DFT results

| compound | space group | case | theory | remark | result |
|---|---|---|---|---|---|
| Cr4ZnC2P | P-6m2 | - | PBEsol+DMFT | - | calculated band gap 0.00 eV |
| V2CdCl6 | C2/m | 2D sheet, 1 ML | r2SCAN+rVV10 | not the ground state | cleavage energy 0.20 J/m² |